DFT results

At the r2SCAN level, FeSi3 (No. 11) shows a cell volume per atom of 13.6 Å³/atom.
According to r2SCAN, Sn(SeO3)2 (No. 205) (spin-paired calculation) has a cell volume per atom of 15.4 Å³/atom.
According to r2SCAN, Li2BaBi2 (No. 139) has a cell volume per atom of 29.2 Å³/atom.
According to r2SCAN, Ba2V5O9 (No. 123) has a cell volume per atom of 11.4 Å³/atom.
According to PBEsol, La8V7WO32 (No. 1) has a cell volume per atom of 13.7 Å³/atom.
At the r2SCAN+U+rVV10 level, Ni4ScSb3O12 (P1) shows a cell volume per atom of 10.9 Å³/atom.
At the r2SCAN+rVV10 level, Bi2In3S7 (No. 36) shows a cell volume per atom of 24.5 Å³/atom.
At the HSE06+D3 level, Bi2Ga4S9 (P21/m) shows a cell volume per atom of 20.0 Å³/atom.
According to r2SCAN, Ti2WRe (No. 225) has a cell volume per atom of 15.4 Å³/atom.
According to r2SCAN, TiRh2Sn2 (Pmmn) has a cell volume per atom of 18.4 Å³/atom.
At the r2SCAN0 level, Ba9Ca17CrO27 (Cm) shows a cell volume per atom of 15.7 Å³/atom.
According to r2SCAN+rVV10, matlockite-type CaBrF has a cell volume per atom of 19.8 Å³/atom.